When wurtzite-stannite ZnCu2SiS4 is calculated with HLE17, the theoretical E_gap is 2.2 eV. Measurements on it find a band gap of 3.04 eV (orthorhombic, wurtzite-derived).